Relaxed structures from a DFT study of randomly placed P atoms on Al sites in NiAl (Pm-3m); 6.1 per 100 lattice sites, or 12% of the Al sites

They can include metastable forms, forms that only their symmetry keeps from distorting, and reference structures, such as a clean host or a free molecule. Many lattices were held, and may come from another functional. Learned potentials proposed many of the starting structures, and made any amorphous part.

A periodic cell (93 Al, 106 Ni and 13 P atoms), relaxed in PBEsol with the lattice free:
212
Lattice="-0.0117 -11.4277 5.7141 2.8431 -5.6958 -11.3981 14.2723 2.8697 2.853" pbc="T T T"
Ni 2.841 -5.716 -11.234
P 4.24 -7.1 -9.973
Ni 5.66 -8.466 -8.702
Ni 2.958 -8.46 -8.644
Ni 5.641 -5.78 -8.635
Ni 2.828 -5.686 -8.648
Ni 11.367 -5.664 -8.504
Ni 8.574 -5.629 -8.539
Al 4.285 -9.933 -7.155
Al 4.28 -4.266 -7.186
Al 7.117 -4.231 -7.201
P 4.186 -12.935 -7.068
Al 7.064 -10.055 -7.148
Al 4.279 -7.105 -7.094
Al 7.115 -7.12 -7.149
Al 9.933 -7.124 -7.129
Al 12.796 -7.128 -7.088
Al 12.831 -4.263 -7.087
Al 15.614 -4.336 -7.098
Al 9.909 -4.22 -7.075
Ni 2.911 -11.49 -5.788
Ni 11.328 -11.448 -5.767
Ni 8.508 -8.596 -5.779
Ni 5.658 -2.889 -5.767
Ni 14.31 -2.737 -5.766
Ni 2.804 -14.284 -5.655
Ni 5.665 -14.108 -5.713
Ni 5.668 -11.526 -5.727
Ni 5.711 -8.575 -5.712
Ni 11.335 -8.579 -5.724
Ni 14.243 -8.564 -5.66
Ni 2.857 -8.541 -5.725
Ni 2.854 -5.708 -5.693
Ni 5.72 -5.662 -5.709
Ni 11.36 -5.666 -5.66
Ni 14.229 -5.742 -5.66
Ni 8.484 -5.622 -5.651
Ni 2.871 -2.88 -5.734
Ni 11.437 -2.826 -5.698
Ni 8.527 -11.564 -5.586
Ni 8.204 -2.768 -5.273
P 7.025 -4.457 -4.372
Al 7.09 -15.709 -4.328
P 7.087 -12.809 -4.276
Al 4.261 -10 -4.294
Al 7.117 -9.986 -4.296
Al 9.938 -9.994 -4.342
Al 15.622 -10.009 -4.25
Al 7.127 -7.226 -4.274
Al 12.776 -7.155 -4.269
Al 4.3 -7.133 -4.281
Al 9.932 -7.15 -4.286
Al 15.722 -7.118 -4.289
Al 1.411 -4.292 -4.272
Al 15.688 -4.258 -4.297
Al 4.258 -4.245 -4.273
Al 12.835 -4.23 -4.27
Al 12.825 -1.36 -4.285
Al 10.054 -1.333 -4.329
Al 4.332 -15.618 -4.247
Al 4.181 -12.834 -4.194
Al 10.059 -12.848 -4.21
Al 12.824 -12.821 -4.216
Al 12.788 -10.011 -4.249
Al 9.99 -4.191 -4.25
Al 15.693 -1.43 -4.224
Ni 6.147 -2.722 -3.259
Ni 8.46 -14.185 -3.018
Ni 8.467 -5.627 -2.961
Ni 2.734 -14.35 -2.901
Ni 5.791 -14.146 -2.917
Ni 5.744 -11.46 -2.927
Ni 2.873 -8.54 -2.858
Ni 14.24 -8.522 -2.871
Ni 2.874 -5.692 -2.877
Ni 11.394 -5.702 -2.88
Ni 14.258 -5.69 -2.883
Ni 5.778 -5.621 -2.89
Ni 11.351 -14.286 -2.774
Ni 14.338 -14.183 -2.751
Ni 14.369 -11.51 -2.756
Ni 2.851 -11.383 -2.803
Ni 8.529 -11.419 -2.822
Ni 11.281 -11.331 -2.76
Ni 8.593 -8.667 -2.772
Ni 5.673 -8.615 -2.832
Ni 11.32 -8.631 -2.797
Ni 2.794 -2.9 -2.799
Ni 14.253 -2.85 -2.838
Ni 11.365 -2.721 -2.8
Ni 8.715 -2.6 -2.708
Al 1.426 -9.958 -1.481
P 9.943 -9.994 -1.464
Al 4.289 -7.095 -1.467
Al 7.133 -7.146 -1.454
Al 9.958 -7.066 -1.467
Al 15.706 -7.113 -1.451
Al 4.305 -4.245 -1.467
Al 1.397 -1.407 -1.475
Al 4.274 -1.444 -1.473
Al 7.128 -12.864 -1.385
Al 9.877 -12.937 -1.376
Al 4.27 -12.814 -1.384
Al 12.743 -12.802 -1.411
P 15.698 -12.835 -1.403
Al 4.292 -10.019 -1.369
Al 7.007 -9.995 -1.369
Al 12.902 -9.989 -1.428
Al 15.68 -9.891 -1.412
Al 1.474 -7.124 -1.392
Al 12.82 -7.128 -1.431
Al 1.458 -4.341 -1.355
Al 9.992 -4.306 -1.446
Al 12.824 -4.265 -1.426
Al 15.692 -4.268 -1.425
Al 7.172 -4.17 -1.449
Al 12.905 -1.399 -1.4
P 10.089 -1.468 -1.323
Al 7.08 -1.421 -1.335
Ni 8.56 -11.341 -0.069
Ni 11.251 -11.304 -0.121
Ni 8.645 -8.642 -0.118
Ni 11.345 -8.626 -0.081
Ni 5.792 -5.618 -0.117
Ni 5.679 0.017 -0.051
Ni 8.698 0.015 -0.062
Ni 11.332 0.062 -0.064
Ni 14.333 -11.468 -0.043
Ni 14.255 -8.529 0.017
Ni 8.556 -5.683 -0.038
Ni 11.394 -5.719 0.005
Ni 14.26 -5.683 -0.015
Ni 2.824 -2.798 0.05
Ni 8.654 -2.765 -0.036
Ni 11.378 -2.796 -0.023
Ni 2.756 -11.325 0.082
Ni 2.866 -8.594 0.113
Ni 5.586 -8.416 0.107
Ni 5.678 -2.895 0.103
Ni 14.28 -2.853 0.056
Ni 2.771 -0.131 0.094
Ni 14.284 -0.012 0.054
Ni 5.898 -11.585 0.243
Ni 3.264 -5.824 0.405
Al 1.354 -7.113 1.336
Al 7.203 -7.072 1.347
P 4.229 -4.036 1.332
Al 1.421 -12.932 1.418
Al 4.205 -12.893 1.444
P 1.39 -10.009 1.405
Al 12.815 -9.986 1.422
Al 15.69 -9.971 1.434
Al 9.986 -7.151 1.42
Al 12.805 -7.156 1.428
Al 1.429 -4.41 1.439
Al 7.192 -4.291 1.425
Al 9.982 -4.287 1.434
Al 12.837 -4.299 1.425
Al 7.155 -1.404 1.445
Al 12.827 -1.383 1.446
Al 4.372 -1.346 1.426
Al 12.858 1.446 1.445
Al 4.374 -10.061 1.467
Al 9.974 -9.958 1.476
Al 7.183 -9.877 1.463
Al 9.985 -1.403 1.51
Al 9.998 1.461 1.524
P 4.158 -7.48 1.633
P 7.425 -12.476 1.673
Ni 5.233 -5.694 2.383
Ni 5.721 -11.503 2.85
Ni 14.244 -11.402 2.828
Ni 2.772 -11.342 2.778
Ni 11.407 -5.688 2.841
Ni 5.608 -2.969 2.788
Ni 14.18 -2.846 2.827
Ni 2.651 -8.635 2.859
Ni 14.316 -8.49 2.888
Ni 5.892 -8.355 2.887
Ni 8.542 -5.772 2.923
Ni 14.333 -5.786 2.908
Ni 8.556 -2.874 2.863
Ni 11.421 -2.857 2.871
Ni 11.398 -0.019 2.892
Ni 14.363 0.051 2.929
Ni 11.336 -11.377 3.026
Ni 11.356 -8.629 2.951
Ni 8.541 -8.509 2.994
Ni 2.674 -5.972 2.998
Ni 0.068 -5.854 2.95
Ni 8.767 -11.363 3.117
Al 4.324 -7.142 4.232
Al 7.026 -4.352 4.211
Al 4.236 -9.996 4.275
Al 7.077 -10.016 4.304
Al 12.918 -9.977 4.31
P 9.993 -9.848 4.342
Al 10.051 -7.075 4.304
Al 12.791 -7.12 4.284
Al 9.975 -4.271 4.293
Al 12.832 -4.298 4.299
Al 12.86 -1.447 4.324
Al 1.411 -10.075 4.403
P 7.203 -7.179 4.383
Ni 14.366 -8.46 5.589
Ni 8.583 -8.55 5.651
Ni 11.36 -8.626 5.696
Ni 5.696 -8.485 5.677
Ni 11.395 -5.696 5.737
Ni 14.351 -5.737 5.73
Al 7.14 -9.999 7.113
Al 12.859 -7.18 7.083

A periodic cell (93 Al, 106 Ni and 13 P atoms), relaxed in PBEsol with the lattice free:
212
Lattice="-2.8525 5.7129 -11.3895 2.8505 -11.4259 -5.6944 -14.2746 -2.8621 0.0002" pbc="T T T"
Al -12.79 -7.151 -15.771
Al -7.114 -7.046 -15.832
Al -4.322 -7.152 -15.668
Al -9.953 -7.142 -15.696
Al -4.346 -4.361 -15.557
Al -1.448 -4.257 -15.623
Al -7.147 -4.247 -15.584
Ni -8.4 -8.58 -14.331
Ni -11.541 -8.508 -14.169
Ni -14.122 -5.811 -14.172
Ni -11.457 -5.837 -14.173
Ni -8.445 -5.829 -14.164
Ni -2.861 -5.76 -14.249
Ni 0.056 -5.624 -14.19
Ni -14.251 -2.87 -14.233
Ni -5.619 -2.741 -14.236
Ni -3.065 -2.698 -14.224
Ni -5.841 -5.855 -14.112
Ni -11.319 -2.777 -14.129
Ni -8.682 -2.773 -14.119
Al -9.938 -7.223 -12.899
Al -4.258 1.49 -12.871
Al -12.842 -10.056 -12.807
Al -9.988 -9.993 -12.81
P -12.837 -7.168 -12.804
P -7.152 -7.223 -12.787
Al -4.246 -7.186 -12.837
Al -1.402 -7.137 -12.83
Al -9.968 -4.399 -12.78
Al -4.336 -4.366 -12.817
Al -12.78 -4.26 -12.797
Al -1.524 -4.257 -12.849
Al -7.158 -4.226 -12.79
Al -12.884 -1.459 -12.79
Al -1.361 -1.459 -12.84
Al -15.702 -1.443 -12.82
P -10.019 -1.39 -12.786
Al -7.136 -1.412 -12.839
P -7.149 1.413 -12.838
P -4.289 -1.405 -12.71
Ni -14.188 -5.799 -11.484
Ni 0.06 -5.628 -11.479
Ni -5.665 -2.774 -11.458
Ni -2.956 -2.797 -11.476
Ni -8.646 -2.732 -11.452
Ni -2.898 -0.061 -11.466
Ni -5.69 0.031 -11.531
Ni -14.17 2.764 -11.468
Ni -5.793 2.76 -11.459
Ni -2.855 -8.554 -11.414
Ni 0.001 -8.569 -11.394
Ni -11.421 -8.479 -11.392
Ni -5.748 -8.518 -11.449
Ni -11.398 -5.886 -11.384
Ni -8.541 -5.897 -11.369
Ni -5.798 -5.829 -11.446
Ni -2.87 -5.726 -11.396
Ni -14.263 -2.885 -11.395
Ni -11.327 -2.762 -11.448
Ni -14.222 0.071 -11.439
Ni -11.364 0.062 -11.421
Ni -8.624 0.052 -11.438
Ni -11.377 2.71 -11.389
Ni -2.868 2.864 -11.399
Ni -8.571 -8.484 -11.32
Ni -8.587 2.685 -11.342
Al -12.86 -9.996 -9.97
Al -10.014 -10.046 -9.984
Al -7.139 -9.986 -9.99
Al -4.289 -9.992 -10
P -9.996 -7.17 -9.966
Al -1.434 -7.121 -9.979
Al -12.82 -4.31 -9.992
Al -9.979 -4.267 -10.015
Al -7.15 -4.283 -10.007
Al -4.314 -4.283 -10
Al -1.449 -4.263 -10.004
Al -1.418 -1.456 -9.998
Al -15.691 -1.441 -9.998
Al -12.838 -1.422 -9.974
Al -7.144 -1.406 -9.984
Al -15.715 1.433 -9.97
P -9.99 1.399 -9.974
Al -4.268 1.415 -9.987
Al -4.297 4.286 -9.989
Al -7.047 -7.175 -9.868
Al -4.261 -7.174 -9.929
Al -12.92 -7.149 -9.904
Al -9.991 -1.436 -9.917
Al -4.3 -1.41 -9.935
Al -7.09 1.41 -9.925
Al -12.894 1.458 -9.888
Ni -11.371 -8.51 -8.616
Ni -8.642 -8.538 -8.575
Ni -11.34 -5.793 -8.637
Ni -8.642 -5.794 -8.638
Ni -2.869 -5.652 -8.566
Ni -14.265 -2.885 -8.567
Ni -11.424 -2.88 -8.564
Ni -8.543 -2.87 -8.56
Ni -5.737 -2.852 -8.57
Ni -2.86 -2.857 -8.551
Ni -2.84 -0.024 -8.552
Ni -11.352 0.092 -8.603
Ni -8.629 0.086 -8.604
Ni -5.672 2.839 -8.554
Ni -2.844 2.828 -8.565
Ni -8.686 2.854 -8.589
Ni -11.435 -11.447 -8.546
Ni -8.52 -11.352 -8.483
Ni -0.04 -8.586 -8.509
Ni -5.671 -5.679 -8.536
Ni -0.033 -5.701 -8.532
Ni -0.035 -2.86 -8.514
Ni -14.278 -0.009 -8.544
Ni -5.718 0.002 -8.532
Ni -5.756 -11.271 -8.418
Ni -2.836 -8.754 -8.359
Ni -5.69 -8.681 -8.407
P -7.303 -9.922 -7.181
Al -1.451 -7.085 -7.178
Al -4.294 -1.436 -7.16
Al -9.962 -12.853 -7.122
Al -12.853 -9.979 -7.112
Al -10.073 -9.992 -7.115
P -4.303 -9.97 -7.114
P -1.255 -9.957 -7.129
Al 1.455 -9.989 -7.112
Al -12.855 -7.162 -7.091
Al -10.005 -7.152 -7.051
Al -7.145 -7.086 -7.136
Al -4.277 -7.105 -7.104
Al -12.828 -4.318 -7.139
Al -9.988 -4.298 -7.149
Al -7.132 -4.269 -7.121
Al -4.278 -4.258 -7.08
Al -1.46 -4.258 -7.07
Al -12.831 -1.428 -7.143
Al -9.991 -1.434 -7.127
Al -7.148 -1.422 -7.117
Al -1.437 -1.43 -7.094
Al -7.137 1.418 -7.112
Al -4.276 1.411 -7.121
Al -1.432 1.392 -7.114
Al -10.008 1.401 -7.05
Ni -2.836 -11.154 -5.917
Ni -8.466 -11.327 -5.762
Ni -5.708 -11.248 -5.826
Ni -5.788 -8.694 -5.824
Ni -11.423 -11.433 -5.678
Ni 2.825 -11.402 -5.686
Ni -0.086 -11.336 -5.704
Ni -8.511 -8.64 -5.745
Ni -2.773 -8.582 -5.697
Ni -0.089 -8.569 -5.677
Ni -11.413 -5.729 -5.679
Ni -8.563 -5.701 -5.705
Ni -5.718 -5.707 -5.686
Ni -14.246 -2.87 -5.693
Ni -11.418 -2.863 -5.712
Ni -8.571 -2.847 -5.694
Ni 0.023 -2.845 -5.669
Ni -14.269 -0.04 -5.693
Ni -11.427 -0.025 -5.677
Ni -8.572 -0.017 -5.676
Ni -11.426 -8.586 -5.631
Ni -2.808 -5.811 -5.6
Ni -0.077 -5.775 -5.607
Ni -5.642 -2.781 -5.578
Ni -2.95 -2.758 -5.57
Ni -5.677 -0.072 -5.613
Ni -2.931 -0.067 -5.619
P -1.422 -7.178 -4.389
Al -7.157 -7.157 -4.336
Al -4.367 -7.204 -4.278
Al -12.817 -4.285 -4.259
Al -9.984 -4.304 -4.324
Al -7.137 -4.269 -4.276
P -4.296 -1.374 -4.265
Al -1.431 1.418 -4.273
Al -4.297 1.491 -4.318
Al -9.942 -10.003 -4.237
Al -7.113 -10.031 -4.162
Al -12.845 -7.151 -4.233
Al -9.968 -7.156 -4.248
Al 1.479 -7.181 -4.23
Al -4.274 -4.405 -4.232
Al -1.446 -4.211 -4.249
Al -12.816 -1.45 -4.242
Al -10.001 -1.426 -4.24
Al -7.222 -1.421 -4.207
Al -1.393 -1.403 -4.239
Ni -2.653 -5.91 -2.891
Ni -0.082 -5.818 -2.856
Ni -5.581 -2.774 -2.914
Ni -3 -2.784 -2.858
Ni -5.817 -5.803 -2.792
Ni -11.345 -5.65 -2.765
Ni -8.677 -2.955 -2.785
Ni -11.337 -2.945 -2.768
Ni -14.257 -2.847 -2.841
Ni 0.017 -2.824 -2.844
Ni -5.636 -0.003 -2.846
Ni -2.972 0.005 -2.839
Ni -8.561 -5.714 -2.747
Al -7.086 -4.213 -1.526
Al -12.906 -4.277 -1.409
P -9.975 -4.32 -1.407
Al -9.948 -1.424 -1.401
Al -7.137 -1.45 -1.447
Al -1.468 -1.406 -1.415
Al -4.339 -1.43 -1.317

A periodic cell (93 Al, 106 Ni and 13 P atoms), relaxed in PBEsol with the lattice free:
212
Lattice="-0.025 -5.7293 11.4654 -8.5478 8.5468 5.7278 -11.4027 -8.5742 -2.8314" pbc="T T T"
Al -12.867 -7.279 -1.466
Al -10.104 -7.179 -1.318
Ni -8.436 -5.834 -0.065
Ni -14.205 -5.776 0.025
Ni -11.575 -5.666 -0.038
Ni -8.509 -2.863 0.023
Ni -5.705 -2.975 0.053
Ni -11.659 -8.634 0.219
Al -9.938 -7.158 1.433
P -12.703 -7.042 1.419
Al -15.663 -4.268 1.448
Al -9.978 -4.342 1.42
Al -9.995 -1.499 1.435
Al -1.5 -1.436 1.369
Al -4.335 1.365 1.365
Al -12.86 -4.257 1.523
Al -7.118 -4.332 1.482
Al -4.267 -4.265 1.53
Al -12.841 -1.43 1.459
Al -7.069 -1.449 1.495
Al -4.305 -1.438 1.456
Ni -14.248 -5.961 2.683
Ni -11.5 -8.587 2.795
Ni -11.449 -5.796 2.844
Ni -8.58 2.894 2.824
Ni -8.539 -8.575 2.922
Ni -8.559 -5.736 2.897
Ni -5.677 -5.743 2.937
Ni -17.128 -2.897 2.869
Ni -11.412 -2.896 2.889
Ni -8.564 -2.913 2.876
Ni -14.271 -2.835 2.895
Ni -11.369 -0.057 2.878
Ni -14.32 0.036 2.946
Ni -8.546 -0.049 2.853
Ni -17.147 0.094 2.89
Ni -2.93 0.066 2.938
Ni -5.732 2.803 2.86
Ni -5.658 -2.837 2.965
Ni -5.614 -0.011 3.043
Ni -2.883 -2.6 3.16
P -4.363 1.549 4.165
Al -9.987 -10.009 4.343
Al -10.006 -7.175 4.325
Al -15.659 -4.354 4.273
Al -4.231 -4.368 4.29
Al -12.858 -4.35 4.305
Al -10.009 -4.332 4.314
Al -7.131 -4.326 4.344
Al -15.706 -1.498 4.29
Al -12.836 -1.466 4.313
Al -9.982 -1.474 4.31
Al -7.178 -1.466 4.347
Al -18.559 -1.398 4.339
Al -12.746 1.33 4.327
P -15.677 1.368 4.295
Al -9.99 1.414 4.311
Al -7.218 1.419 4.291
P -12.963 4.173 4.335
Al -7.147 4.285 4.269
Al -12.811 -9.998 4.364
Al -12.854 -7.197 4.363
Al -7.136 -7.13 4.359
P -1.33 -1.561 4.423
P -4.46 -1.527 4.404
Al -9.913 4.312 4.362
Ni -2.804 -0.09 5.504
Ni -11.608 5.726 5.546
Ni -5.582 0.067 5.612
Ni -14.274 2.804 5.641
Ni -5.628 2.755 5.627
Ni -17.095 -2.881 5.71
Ni -14.255 -2.914 5.726
Ni -2.909 -2.823 5.741
Ni -14.327 0.035 5.668
Ni -8.573 -0.021 5.742
Ni -16.99 0.062 5.658
Ni -8.565 2.869 5.748
Ni -11.503 2.985 5.671
Ni -14.249 -8.603 5.831
Ni -11.398 -8.599 5.784
Ni -8.574 -8.565 5.805
Ni -14.249 -5.754 5.796
Ni -11.433 -5.741 5.777
Ni -8.601 -5.735 5.77
Ni -5.589 -5.69 5.842
Ni -5.618 -2.962 5.783
Ni -11.423 -2.901 5.756
Ni -8.577 -2.906 5.753
Ni -11.397 -0.078 5.756
Ni -8.517 5.698 5.82
Ni -11.275 -11.51 5.915
Al -12.855 -10.067 7.144
Al -4.289 -7.291 7.141
P -4.268 -4.242 7.106
Al -1.302 -4.144 7.12
Al -18.439 -1.398 7.132
Al -12.847 1.401 7.148
Al -9.995 1.423 7.125
Al -7.113 1.411 7.133
Al -15.668 -7.183 7.23
Al -12.831 -7.18 7.244
Al -10.023 -7.158 7.238
Al -7.095 -7.126 7.187
Al -15.681 -4.3 7.178
Al -12.842 -4.294 7.209
Al -9.999 -4.317 7.218
Al -7.198 -4.328 7.199
Al -12.866 -1.455 7.162
Al -9.965 -1.47 7.179
Al -15.66 -1.438 7.164
Al -7.115 -1.445 7.154
Al -4.276 -1.332 7.164
Al -4.232 1.403 7.183
Al -10.052 4.322 7.191
Al -7.114 4.253 7.155
Al -9.967 -9.953 7.281
Al -15.642 1.394 7.258
Ni -2.847 -5.514 8.398
Ni -2.962 -2.901 8.433
Ni -5.496 -5.608 8.469
Ni -5.647 -2.926 8.507
Ni -19.889 -2.831 8.511
Ni -11.42 -0.029 8.522
Ni -11.455 -11.471 8.642
Ni -17.095 -5.745 8.603
Ni -14.269 -5.706 8.638
Ni -17.11 -2.859 8.57
Ni -14.283 -2.851 8.634
Ni -8.548 -2.895 8.64
Ni -11.409 -2.837 8.637
Ni -8.533 -0.013 8.59
Ni -5.701 0.002 8.588
Ni -11.412 2.752 8.592
Ni -8.582 2.844 8.559
Ni -5.676 2.835 8.572
Ni -8.641 5.789 8.623
Ni -8.571 -11.585 8.652
Ni -14.201 -8.694 8.707
Ni -11.522 -8.725 8.733
Ni -8.481 -8.471 8.674
Ni -8.556 -5.804 8.725
Ni -11.434 -5.698 8.656
Ni -14.239 -0.041 8.678
Ni -5.676 -8.232 9.013
P -3.966 -6.925 9.728
Al -7.175 -10.015 10.024
Al -18.501 -4.287 9.991
Al -7.085 -4.293 10.046
Al -1.528 -4.257 10.014
Al -9.977 -1.404 10.027
Al -7.126 -1.445 10.021
Al -4.294 -1.445 10.047
Al -9.995 1.374 10.003
Al -7.115 1.429 9.993
Al -9.992 4.221 10.013
Al -7.116 4.266 9.966
Al -9.946 -10.064 10.072
P -12.884 -10.035 10.078
Al -10.097 -7.203 10.075
P -7.355 -7.229 10.144
Al -15.691 -7.144 10.073
Al -12.866 -7.107 10.063
Al -15.714 -4.297 10.065
Al -12.839 -4.255 10.08
Al -9.983 -4.305 10.074
Al -4.295 -4.19 10.099
Al -15.74 -1.488 10.075
Al -12.785 -1.421 10.096
Al -12.781 1.337 10.094
Ni -5.628 -6.143 11.02
Ni -11.524 -8.701 11.421
Ni -14.226 -8.642 11.431
Ni -8.505 -5.816 11.448
Ni -2.98 -5.82 11.395
Ni -14.346 -0.07 11.436
Ni -8.524 0.057 11.432
Ni -8.544 2.83 11.442
Ni -14.258 -5.708 11.479
Ni -11.432 -5.737 11.497
Ni -8.592 -2.851 11.529
Ni -14.28 -2.842 11.498
Ni -11.348 -2.82 11.536
Ni -5.762 -2.812 11.519
Ni -5.736 -0.009 11.481
Ni -17.222 -5.684 11.586
Ni -17.188 -2.951 11.616
Ni -2.81 -2.819 11.608
Ni -11.387 2.81 11.571
Ni -11.017 -0.057 11.953
P -9.869 1.687 12.822
Al -15.699 -7.147 12.917
Al -9.989 -4.4 12.92
Al -7.119 -4.374 12.878
Al -15.641 -4.316 12.876
Al -12.831 -4.316 12.933
Al -12.952 -1.457 12.925
Al -4.344 -1.454 12.922
Al -7.152 -1.391 12.923
Al -7.103 1.418 12.913
P -18.532 -4.318 12.957
P -10.036 -1.758 12.973
Al -15.698 -1.448 12.984
Ni -9.01 -0.034 13.959
Ni -19.914 -5.691 14.188
Ni -5.672 -0.005 14.341
Ni -8.568 2.869 14.338
Ni -11.481 -2.8 14.414
Ni -14.298 -3.011 14.472
Ni -11.651 -0.228 14.519
Al -7.182 1.307 15.722
Al -9.96 1.367 15.733
